## cubic Tl$_{3}$NbS$_{4}$ (thallium niobium sulfide) in I$\bar{4}$3m, conduction electrons
HSE06 with spin–orbit coupling results
highest power factor over relaxation time (with a coefficient of at least 100 microvolt per K, 300 K): 3.8 ×10¹⁰ W/(m K² s)

## tetragonal In$_{2}$SnTe$_{4}$ (indium tin telluride) in I$\bar{4}$, conduction electrons
HSE06 with spin–orbit coupling results
highest power factor over relaxation time (with a coefficient of at least 100 microvolt per K, 300 K): 2.4 ×10¹⁰ W/(m K² s)
highest power factor over relaxation time (with a coefficient of at least 100 microvolt per K, 600 K): 7.2 ×10¹⁰ W/(m K² s)

## CdZnS2 in Pmc21, electrons
HSE06 with spin–orbit coupling results
highest power factor over relaxation time (300 K): 1.8 ×10¹⁰ W/(m K² s)
highest power factor over relaxation time (600 K): 4.8 ×10¹⁰ W/(m K² s)
highest power factor over relaxation time (900 K): 8.7 ×10¹⁰ W/(m K² s)

## rhombohedral K$_{3}$(B$_{12}$H$_{12}$)Br in R$\bar{3}$m, conduction electrons
r2SCAN with spin–orbit coupling results
highest power factor over relaxation time (300 K): 2.8 ×10¹⁰ W/(m K² s)
highest power factor over relaxation time (600 K): 9.4 ×10¹⁰ W/(m K² s)
highest power factor over relaxation time (900 K): 18 ×10¹⁰ W/(m K² s)

## orthorhombic PtSnTe (platinum tin telluride) in Pca2$_{1}$, p-type conduction
r2SCAN with spin–orbit coupling results
remark: The undoped crystal's own electrons and holes change the coefficient by 10 μV/K or more up to 10¹⁹ per cm³ at 300 K, up to 10²⁰ at 600 K and up to 10²⁰ at 900 K, and the second set's often at heavier doping and lower temperature too. Those values hang on the gap, and on giving electrons and holes the same relaxation time. r2SCAN usually makes a gap too narrow. HSE06 gives these bands a gap of 0.17 eV
highest power factor over relaxation time (300 K): 27 ×10¹⁰ W/(m K² s)
highest power factor over relaxation time (600 K): 63 ×10¹⁰ W/(m K² s)
highest power factor over relaxation time (900 K): 81 ×10¹⁰ W/(m K² s)

## rhombohedral Y$_{3}$Ag$_{3}$TiS$_{8}$ (yttrium silver titanium sulfide) in R$\bar{3}$m, p-type conduction
r2SCAN with spin–orbit coupling results
remark: The undoped crystal's own electrons and holes change the coefficient by 10 μV/K or more up to 10¹⁹ per cm³ at 900 K, and the second set's often at heavier doping and lower temperature too. Those values hang on the gap, and on giving electrons and holes the same relaxation time. r2SCAN usually makes a gap too narrow. HSE06 gives these bands a gap of 1.70 eV
highest power factor over relaxation time (300 K): 21 ×10¹⁰ W/(m K² s)
highest power factor over relaxation time (600 K): 44 ×10¹⁰ W/(m K² s)
highest power factor over relaxation time (900 K): 69 ×10¹⁰ W/(m K² s)

## hexagonal HgP$_{2}$ (mercury phosphide) in P6$_{3}$/mmc, p-type conduction
HSE06 with spin–orbit coupling results
highest power factor over relaxation time (300 K): 26 ×10¹⁰ W/(m K² s)
highest power factor over relaxation time (600 K): 88 ×10¹⁰ W/(m K² s)
highest power factor over relaxation time (900 K): 160 ×10¹⁰ W/(m K² s)

## orthorhombic Ba$_{2}$Ge$_{5}$N$_{8}$ in Pmn2$_{1}$, conduction electrons
r2SCAN with spin–orbit coupling results
highest power factor over relaxation time (300 K): 2.2 ×10¹⁰ W/(m K² s)
highest power factor over relaxation time (600 K): 6.0 ×10¹⁰ W/(m K² s)
highest power factor over relaxation time (900 K): 11 ×10¹⁰ W/(m K² s)

## tetragonal ordered Mg$_{0.25}$Zn$_{0.75}$Te in I$\bar{4}$2m, conduction electrons
r2SCAN with spin–orbit coupling results
highest power factor over relaxation time (with a coefficient of at least 100 microvolt per K, 300 K): 1.5 ×10¹⁰ W/(m K² s)
highest power factor over relaxation time (with a coefficient of at least 100 microvolt per K, 600 K): 14 ×10¹⁰ W/(m K² s)
highest power factor over relaxation time (with a coefficient of at least 100 microvolt per K, 900 K): 37 ×10¹⁰ W/(m K² s)

## Na2UW2O10 in P-1, electrons
HSE06 with spin–orbit coupling results
remark: The electrons are so heavy that they may hop rather than move in bands, which the calculation assumes
highest power factor over relaxation time (300 K): 6.9 ×10¹⁰ W/(m K² s)
highest power factor over relaxation time (600 K): 5.1 ×10¹⁰ W/(m K² s)
highest power factor over relaxation time (900 K): 4.1 ×10¹⁰ W/(m K² s)

## V2Te2O9 in Fdd2, electrons
r2SCAN with spin–orbit coupling results
remark: The electrons are so heavy that they may hop rather than move in bands, which the calculation assumes
highest power factor over relaxation time (300 K): 6.1 ×10¹⁰ W/(m K² s)
highest power factor over relaxation time (600 K): 7.5 ×10¹⁰ W/(m K² s)
highest power factor over relaxation time (900 K): 7.3 ×10¹⁰ W/(m K² s)

## Cu2BeSnSe4 in I-4, electrons
HSE06 with spin–orbit coupling results
highest power factor over relaxation time (with a coefficient of at least 100 microvolt per K, 300 K): 4.5 ×10¹⁰ W/(m K² s)